Calculated properties

| Compound | Case | Functional | Average Mg–C bond length over 3 bonds to the defect Mg [angstrom] | Total spin moment m_spin [μ_B] |
|---|---|---|---|---|
| 4H-SiC | Si_{C}–Mg_{Si}, 4H polytype, charge state 0, C_3v symmetry | r2SCAN | 2.021 | 0 |